Calculated properties

reaction intermediate (HfF₄ + SiHCl → Hf(SiHClF)F₃, insertion, gas phase), singlet, with both the reactant and the product bonds by PW6B95-D3(BJ)//ωB97X-D3(BJ) (remark: not checked against measurements) → enthalpy relative to the separated reactants at 298 K -115.2 kJ/mol
AlP:Si (F-43m, N_Si = 7.6×10²⁰ cm⁻³, 3.12% of P sites), neutral impurities periodically arranged on sites of -43m symmetry, undoped crystal's r2SCAN cell dimensions, no spin-orbit interaction by HSE06 on r2SCAN geometries (remark: not checked against measurements) → theoretical energy gap of the pure host crystal 2.285 eV
gaseous Y(NHMe)3, name: tris(methylamido)yttrium by ωB97M-V//ωB97X-D3(BJ) → N 2p character of the orbital vacated on vertical ionization 83 %, H 1s character of the orbital vacated on vertical ionization 11 %, RMS radius of the orbital vacated by vertical ionization 2.0 Å
reaction Ni(acac)2(g) + 6 (CH3)2NNH2(g) → Ni(s) + 3 C2H2(g) + 12 HCN(g) + 4 CO(g) + 22 H2(g), acac: acetylacetonate by RPBE//rev-vdW-DF2 (remark: this method missed its lab check, putting depositions too far uphill) → electronic contribution to the reaction energy 26.56 eV, free energy change of the reaction at 200 °C, 1 bar of each gas -2.28 eV, free energy change of the reaction at 300 °C, 1 bar of each gas -7.05 eV, free energy change of the reaction at 400 °C, 1 bar of each gas -11.87 eV
diffusion of the Si self-interstitial along the coincidence interface of tetragonal MoSi2(110) with Ru(0001), near-coincidence match 7:19, rotated through 4.2°, Ru layer strained in plane by 1.6% and 1.3% by DFT (PBEsol) (remark: the same calculation in r2SCAN missed its lab check; an idealized interface; metastable, as the host can rebuild around the defect; the defect probably lies lower away from the interface) → defect segregation energy, E_seg, from the MoSi₂ bulk to the boundary (negative for attraction) -2.83 eV
initially bare Si(100), with buckled dimers (p(2×2)), after adding 13.5 F per nm², one impact of a neutral 15 eV Ar atom, incident along the normal, aimed at a point 0.1 Å from the middle of the widest gap between the top atoms, on a line that passes 1.44 Å from F 0.5 Å below the top and 0.89 Å from Si 3.5 Å below the top, slab at 0 K, at the moment of the greatest force on the projectile by RPBE on r2SCAN geometries (remark: not checked against measurements; one trajectory, not a mean) → potential energy referenced to the undisturbed surface and a distant projectile 10.17 eV
MgF₂(110) slab, reaction Mg(OH)* + F* + H2O(g) → Mg(OH)2* + HF(g) at a top Mg atom (originally bonded to 5 F), surface area of 1.58 nm² per cell by RPBE//r2SCAN+rVV10 (remark: not checked against measurements) → ΔE of ligand uptake 0.69 eV
amorphous In-Ga-O with In:Ga = 1:5, O atom (of those within 4 Å) whose 1s level changes most at an O vacancy (charge +2) by r2SCAN with half a core hole (remark: such values missed their lab check; a learned potential made the glass; some sites aren't minima in HSE06; most sites include a lasting rearrangement of the glass) → O K-edge XAS onset energy averaged over 38 sites (at a cross section of 0.25 Mb, broadened by 1 eV, aligned to the experimental ZnO peak) 532.46 eV, minimum O K-edge absorption onset over 38 sites (cross-section threshold 0.25 Mb, 1 eV broadening, calibrated to the measured ZnO peak) 530.08 eV, upper end of the range of oxygen K-edge onsets across 38 sites (defined at 0.25 Mb, 1 eV spectral broadening, energy axis calibrated with the measured ZnO peak) 533.64 eV, site-to-site variation in the oxygen K-edge onset (1σ, 38 sites) 0.60 eV, ⟨E_onset⟩ of the O K edge (mean of 4 sites coordinated to 2 Ga, σ_abs = 0.25 Mb, broadening 1 eV, aligned to exp. ZnO peak) 531.77 eV, ⟨E_onset⟩ of the O K edge (mean of 20 sites coordinated to 3 Ga, σ_abs = 0.25 Mb, broadening 1 eV, aligned to exp. ZnO peak) 532.79 eV
diffusion of the interstitial C along the coincidence interface of RhAl(110) with O-terminated α-quartz SiO2(0001), matched at 10:6 surface cells, rotated by 0°, SiO2 strained by 0.9% and -1.1% by RPBE (remark: the same calculation in r2SCAN missed its lab check; an idealized interface; metastable, as the host can rebuild around the defect) → defect segregation energy, E_seg, from the RhAl bulk to the boundary (negative for attraction) -3.60 eV
ordered Hf₀.₅Zr₀.₅O₂ [Pc], Sr_Hf-Ta_Hf associate, ordered alloy, lowest-energy configuration for each charge state by hybrid DFT (HSE06) (remark: not checked against measurements) → shift of the defect formation energy on -1.5% hydrostatic volume change, q = -1, Fermi level pinned at the valence band maximum 214 meV, shift of the defect formation energy on +1.5% hydrostatic volume change, q = -1, Fermi level pinned at the valence band maximum -212 meV, change in defect formation energy at -2% biaxial strain in the (001) plane for charge state -1, with the Fermi level at the VBM 337 meV, change in defect formation energy at +2% biaxial strain in the (001) plane for charge state -1, with the Fermi level at the VBM -381 meV, change in defect formation energy at -1% strain under uniaxial stress along [100], charge state -1, Fermi level at the VBM 31 meV, change in defect formation energy at +1% strain under uniaxial stress along [100], charge state -1, Fermi level at the VBM -37 meV
amorphous In-Ga-Zn-O (In:Ga:Zn = 2:3:1), Ga atom (neighbours O at 1.83, 1.90, 1.90, 1.98 and 2.02 Å; nearest metal Ga at 2.77 Å; 2.55 Å from the defect) at interstitial H (charge +1; as a hydroxyl; nearest metals Ga at 2.5 Å, Ga at 2.6 Å, Ga at 2.6 Å, Zn at 2.7 Å and In at 2.8 Å) by HSE06 ΔSCF on r2SCAN geometries (remark: not checked against measurements; a learned potential made the glass; without the cell's charged background, about 0.2 eV higher per unit of positive charge) → Ga 2p XPS binding energy shift vs. the mean over Ga atoms in the defect-free film -0.22 eV
m-hafnium dioxide, W_Hf-V_Hf associate, charge -1, spin 1/2, about C1 symmetry, nucleus: Hf with 7 O at 2.05 to 2.21 Å, 2.11 Å from the atom with the most spin by hybrid DFT (HSE06) (remark: this charge is never the stable one) → integrated spin magnetization in the atom's Voronoi volume -0.013 electrons, Ns↑ − Ns↓ in the atom's PAW sphere -0.001 electrons, p-projected spin magnetization within the atom's PAW sphere -0.001 electrons, d-projected spin magnetization within the atom's PAW sphere -0.014 electrons